Computed values

Calculations on a shorted capacitor of wurtzite Al0.67Sc0.33N (0001) between Ti-ended TiN(111) electrodes (8 cation planes thick, ordered alloy with zigzag chains of the rarer cation, rock-salt TiN strained to fit the film, abrupt single-domain model, with Hf in place of all the outermost cations at its top interface, polarized toward the top interface, planes counted from the interface that the polarization points away from) with r2SCAN+rVV10 (remark: not checked against measurements; the electrode is strained by up to 5.6%) yield an avg. cation Bader charge, cation plane no. 1 of 2.14 e, an avg. cation Bader charge, cation plane no. 2 of 2.23 e, an avg. cation Bader charge, cation plane no. 3 of 2.23 e, an avg. cation Bader charge, cation plane no. 4 of 2.23 e, an avg. cation Bader charge, cation plane no. 5 of 2.23 e and an avg. cation Bader charge, cation plane no. 6 of 2.22 e.
With r2SCAN+rVV10, we obtain for a ferroelectric Pca2_1 HfO2(001) film sandwiched between Mo(110) electrodes under short-circuit conditions (8 cation planes thick, bcc Mo strained to fit the film, abrupt single-domain model, polarization counted from cubic fluorite, with 1/2 O removed for each outermost cation at its top interface, polarized away from the top interface, planes counted from the interface that the polarization points away from) (remark: not checked against measurements) an avg. cation Bader charge, cation plane no. 1 of 2.28 e, an avg. cation Bader charge, cation plane no. 2 of 2.65 e, an avg. cation Bader charge, cation plane no. 3 of 2.65 e, an avg. cation Bader charge, cation plane no. 4 of 2.65 e, an avg. cation Bader charge, cation plane no. 5 of 2.65 e and an avg. cation Bader charge, cation plane no. 6 of 2.66 e.
Calculations on a (001)-oriented ferroelectric KNbO3 film (P4mm) sandwiched between short-circuited TiN(001) electrodes (17 cation planes thick, ending in KO, rock-salt TiN strained to fit the film, started as one domain, polarity named as it started, planes counted from the interface that the polarization points away from) with r2SCAN+rVV10 (remark: not checked against measurements; the electrode is strained by up to 6.0%; the film split into two opposed domains, so its polarization and field are only means) yield an avg. cation Bader charge, cation plane no. 1 of 0.80 e, an avg. cation Bader charge, cation plane no. 2 of 2.77 e, an avg. cation Bader charge, cation plane no. 3 of 0.83 e, an avg. cation Bader charge, cation plane no. 4 of 2.82 e, an avg. cation Bader charge, cation plane no. 5 of 0.83 e and an avg. cation Bader charge, cation plane no. 6 of 2.82 e.